First-principles data

tetragonal Bi1 Sc1 Se1 (space group P4/nmm, No. 129), (1 1 0) surface, 5.4 Å slab
functional: r2SCAN meta-GGA
work function φ: 3.41 eV

trigonal Al2 O1 Ti6 (space group P-3m1, No. 164), (0001) surface, 4.6 Å slab
functional: vdW-DF-C09
work function φ: 4.14 eV

orthorhombic Al1 La1 Zn1 (space group Pnma, No. 62), (0 0 1) surface, 11.2 Å slab
functional: r2SCAN+SOC
work function φ: 2.83 eV

monoclinic Hf1 Mo1 Se8 Sn2 (space group C2/m, No. 12), freestanding sheet, 1 monolayer
functional: HSE12s
remark: not the ground state; doubtful: this k-mesh is coarse for a metal
work function φ: 6.17 eV

tetragonal Ba5 Sr4 (space group I4/mmm, No. 139), (1 0 0) surface, 14.3 Å slab
functional: vdW-DF-cx
work function φ: 0.75 eV

ScNi2P2 (space group I4/mmm), (100) surface, 7.4 Å film
functional: GGA-PBEsol
work function φ: 4.33 eV

tetragonal Cu1 Ni1 Sc1 (space group I4mm, No. 107), (1 1 0) surface, 9.0 Å slab
functional: r2SCAN meta-GGA
work function φ: 3.72 eV

Hf1 N4 Sc5, slab cut parallel to the (100) plane, thickness ≈ 13 Å, indices referred to the ordered cell, In substituted for the outermost Sc
functional: r2SCAN meta-GGA
work function φ: 3.74 eV

In1 Pt1 Sr1, slab cut parallel to the (001) plane, thickness ≈ 14 Å, indices referred to the ordered cell, Au substituted for the outermost Pt
functional: HISS
work function φ: 3.58 eV

tetragonal Al1 N1 Ni1 O1 (space group P4/nmm, No. 129), (1 0 1) surface, 9.4 Å slab
functional: r2SCAN meta-GGA
work function φ: 4.10 eV

orthorhombic Ca3 Ir2 Zn3 (space group Cmcm, No. 63), (0 0 1) surface, 22.2 Å slab
functional: r2SCAN meta-GGA
work function φ: 3.83 eV

PtTa2S4Se2, Cl substituting for Se in a sheet, 1 in 10
functional: GAM
work function φ: 5.02 eV

Ru2ZnAl3 (space group P4/mmm), (101) surface, 8.7 Å film
functional: HSE06 hybrid DFT
work function φ: 3.84 eV

orthorhombic Pd1 Ta5 (space group Cmmm, No. 65), (1 0 0) surface, 4.6 Å slab
functional: r2SCAN meta-GGA
work function φ: 4.50 eV

hexagonal C2 Ga1 Sn1 Zr4 (space group P-6m2, No. 187), (11-20) surface, 6.6 Å slab
functional: DFT-LDA
work function φ: 3.37 eV

CeRuSn (space group C2/m), (010) surface, 9.5 Å film
functional: GGA-PBEsol
work function φ: 3.84 eV

orthorhombic As1 Ti2 (space group Pnma, No. 62), (0 0 1) surface, 16.3 Å slab
functional: HSE06 hybrid DFT
work function φ: 4.07 eV

NiSi2, (311) film, about 15 Å thick, with Sn for the outermost Si
functional: DFT-LDA
work function φ: 4.54 eV

Y3Au2Ga (space group P4/mmm), (110) surface, 10.0 Å film
functional: HISS
work function φ: 3.53 eV

C1 Ga2 Ta4, slab cut parallel to the (100) plane, ≈7-Å-thick layer, indices in the ordered crystal's lattice basis
functional: GGA-PBEsol
work function φ: 4.46 eV

orthorhombic Au2 In6 Pd1 (space group Immm, No. 71), (0 0 1) surface, 13.7 Å slab
functional: SG4
work function φ: 4.19 eV

cubic Ga1 Rh3 (space group Pm-3m, No. 221), (1 1 1) surface, 10.9 Å slab
functional: r2SCAN+SOC
work function φ: 4.90 eV

hexagonal Cu3 Sr1 (space group P6_3/mmc, No. 194), (11-20) surface, 10.4 Å slab
functional: GGA-PBEsol
work function φ: 3.40 eV

orthorhombic Ag2 Cu1 Zn3 (space group Cmmm, No. 65), (0 1 0) surface, 12.6 Å slab
functional: r2SCAN meta-GGA
work function φ: 4.64 eV

Ti2RuNi2Al5 (space group P4/mmm), (101) surface, 5.7 Å film
functional: HSE06 hybrid DFT
work function φ: 3.92 eV

Ba3 Ge4 Zn2, slab cut parallel to the (110) plane, thickness ≈ 8 Å, indices referred to the ordered cell, Cd substituted for the outermost Zn
functional: HSE12s
work function φ: 2.93 eV

rhombohedral Rh (space group R-3m, No. 166), (0001) surface, 19.6 Å slab
functional: rev-vdW-DF2
work function φ: 5.45 eV
lab value: Rh (Fm-3m): work function = 4.58 eV (effective work function)

tetragonal Cu2 Pt2 Y1 (space group I4/mmm, No. 139), (1 0 0) surface, 5.6 Å slab
functional: HSE06 hybrid DFT
remark: doubtful
work function φ: 3.77 eV

tetragonal As2 Hf1 Ti2 Zr1 (space group I4mm, No. 107), (1 0 0) surface, 5.6 Å slab
functional: r2SCAN+SOC
work function φ: 3.77 eV

B1 Pd6 Zn2, slab cut parallel to the (111) plane, thickness ≈ 9 Å, indices referred to the ordered cell, Ni substituted for the outermost Pd
functional: v2-sregTM
work function φ: 4.93 eV

Ag1 Pd8, slab cut parallel to the (100) plane, ≈8-Å-thick layer, film plane {110} in the underlying cubic frame, outermost Pd exchanged for Pt
functional: GGA-PBEsol
work function φ: 5.41 eV

CoPS (space group P21/c), (010) surface, 8.0 Å film
functional: SG4
work function φ: 4.84 eV